DFT results

orthorhombic hafnium tungsten oxide (HfWO4) (space group Pmn2_1), (100) surface plane, film 9.1 angstroms in thickness / r2SCAN / electron affinity χ: 2.68 eV
zinc-blende GaAs, (110) surface plane, film 12.2 angstroms in thickness / PBE / electron affinity χ: 4.04 eV; vs observed: electron affinity 4.07 eV (single crystal, (110) face, photoelectric threshold minus gap)
zinc-blende BeTe, (110) surface plane, film 9.9 angstroms in thickness / LAK / electron affinity χ: 3.30 eV
trigonal ordered GaSe0.5S0.5 (space group P3m1), free-standing 2D crystal, 2 ML / HSE06@PBE (remark: doubtful) / electron affinity χ: 3.38 eV
GaAl2P3, (010) film, about 12 Å thick ({110} on the underlying cubic axes), with Sb for the outermost P / PBE+D3 / electron affinity χ: 4.08 eV
orthorhombic AgInS2, (100) surface plane, film 10.5 angstroms in thickness / LDA / electron affinity χ: 5.12 eV
AgCuS (space group Cmcm), (100) surface, 7.8 Å film / PBE / electron affinity χ: 3.98 eV
wurtzite GaSb, (11-20) surface plane, film 8.5 angstroms in thickness / PBE+D3 / electron affinity χ: 3.72 eV; vs observed: GaSb (F-43m): electron affinity 4.1 eV
SnSiO4 (space group Cmmm), (010) surface, 12.9 Å film / rev-vdW-DF2 / electron affinity χ: 5.87 eV
WSSe (space group P3m1), sheet, 1 layer / PBE+SOC (remark: doubtful) / electron affinity χ: 4.14 eV
orthorhombic gallium aluminum arsenide (GaAl2As3) (space group Imm2), (100) surface plane, film 12.1 angstroms in thickness / r2SCAN / electron affinity χ: 4.12 eV
lautite (CuAsS), (010) surface plane, film 3.8 angstroms in thickness / PBEsol / electron affinity χ: 4.99 eV
tetragonal LaCuOSe (space group P4/nmm), (100) surface plane, film 8.1 angstroms in thickness / HSE06 / electron affinity χ: 1.91 eV
rhombohedral ordered GaP0.6As0.4 (space group R3m), (11-20) surface plane, film 5.9 angstroms in thickness / revTPSS / electron affinity χ: 4.96 eV
wurtzite MgO, (11-20) surface plane, film 13.2 angstroms in thickness / HSE06 / electron affinity χ: 2.04 eV; vs observed: MgO (rocksalt, Fm-3m): electron affinity 0.85 eV (300 K)
rhombohedral magnesium cadmium zinc sulfide (MgCdZn3S5) (space group R3m), (11-20) surface plane, film 7.7 angstroms in thickness / WC / electron affinity χ: 3.36 eV
tetragonal rhodium oxide (RhO2) (space group P4_2/mnm), (001) surface plane, film 6.2 angstroms in thickness / PBE / electron affinity χ: 5.23 eV
monoclinic ordered Cs0.5Na1.5O (space group C2/m), (100) surface plane, film 6.7 angstroms in thickness / PBEsol / electron affinity χ: 1.38 eV
orthorhombic ZnSiN2, (100) surface plane, film 13.1 angstroms in thickness / PBE / electron affinity χ: 3.41 eV
Ga2TeSe (space group P3m1), sheet, 1 layer / HSE06@PBE (remark: doubtful) / electron affinity χ: 3.88 eV
MoSeTe (space group Pmn21), sheet, 4 layers / r2SCAN (remark: doubtful) / electron affinity χ: 4.98 eV
monoclinic cesium indium selenide (CsInSe3) (space group P2_1/c), (010) surface plane, film 11.8 angstroms in thickness / PBEsol / electron affinity χ: 3.11 eV
tetragonal gallium aluminum phosphide (Ga2AlP3) (space group I-4m2), (100) surface plane, film 7.7 angstroms in thickness / PBEsol / electron affinity χ: 4.32 eV
β-Ge3N4, (0001) surface plane, film 6.2 angstroms in thickness / PBE / electron affinity χ: 4.95 eV